Computed values

HSE run on Al₆P₂As₃Sb (Pmm2), neutral vacant arsenic site (site 2 of 3), supercell of 24 atoms finished: computed energy gap between occupied and unoccupied states = 0.000 eV